{"compound": "LuRh3C", "space_group": "Pm-3m", "method": "r2SCAN", "modulus of elasticity in shear [GPa]": 90, "Young's modulus E [GPa]": 239}
{"compound": "GaCu3Dy2(2 0 -1) surface", "space_group": "Cm", "method": "RPBE", "E_ads(H) from RPBE [eV]": -0.57, "E_ads(O) from RPBE [eV]": -2.15, "RPBE adsorption energy of H relative to that of O [eV]": 1.58}
{"compound": "Ca3Ga3N5", "space_group": "P-1", "method": "HSE06", "computed smallest valence-to-conduction band separation at the same k-point [eV]": 2.92, "computed band-gap energy (incl. SOC) [eV]": 2.92}
{"compound": "CdAg2GeSe3S(1 1 -2) surface", "space_group": "Cm", "method": "HSE06, as a correction to r2SCAN+rVV10", "E_vac − E_VBM (HSE06) [eV]": 5.83, "electron affinity (EA) from the HSE06 hybrid functional [eV]": 4.71}
{"compound": "Ti8Nb2CrSb5", "space_group": "I422", "system": "face: (0 0 1)", "method": "PBEsol", "relative area of the {001} form in the equilibrium morphology [%]": 1.9}
{"compound": "WVZr", "space_group": "Imma", "method": "r2SCAN+rVV10", "remark": "the magnetic order is undecided", "net magnetization [μB per atom]": 0.0}
{"compound": "Sc2Y3Ge3", "space_group": "P63/mcm", "method": "r2SCAN", "calculated density [g/cm^3]": 5.19, "ΔE vs. competing phases [meV per atom]": 2, "atomisation energy per atom [eV per atom]": 4.93, "DOS at the Fermi level [per eV per atom]": 0.48}
{"compound": "Ga2BiS4", "space_group": "P4/nnc", "method": "HSE06", "computed smallest valence-to-conduction band separation at the same k-point [eV]": 3.43, "computed band-gap energy (incl. SOC) [eV]": 2.42}
{"compound": "LiNi2F5", "space_group": "Cmcm", "method": "r2SCAN", "modulus of elasticity in shear [GPa]": 32, "Young's modulus E [GPa]": 83}
{"compound": "AgTh2(1 1 2) surface", "space_group": "I4/mcm", "method": "r2SCAN+rVV10", "surface energy [J/m2]": 1.4}
{"compound": "In2GaSb3", "space_group": "I-4m2", "method": "the study of doping limits (r2SCAN+rVV10, against HSE06's band edges)", "CBM energy minus n-type Fermi-level pinning energy [eV]": -0.60, "p-type doping limit above the VBM [eV]": -0.78, "larger of the n-type and p-type doping limits [eV]": -0.60}
{"compound": "CoCa4O6", "space_group": "R-3c", "method": "HSE06", "computed E_gap [eV]": 2.9}